Computed values

A 2D form of CoSeBr (Pmmn, no. 59) (2 ML) was studied in TASK (remark: doubtful), where its spin polarization ratio near the Fermi energy equals 29.95 %.
B2 WMo (Pm-3m, no. 221) was studied in SevenNet-0 (machine-learned potential), where its ΘD (elastic) equals 143.7 K.